Simulation summary

Formula; Symmetry; Method; Calculated difference between the minimum direct gap and the fundamental gap in mTASK [eV]
GaAs5; Pna21; mTASK; 0.00